DFT results

Within r²SCAN with HSE06's shift, Ga25Ge15Se60 glass (remark: a learned potential made the glass; this method failed a lab check: Tauc gap, between like materials) is found to have a theoretical Tauc band gap of 1.77 eV.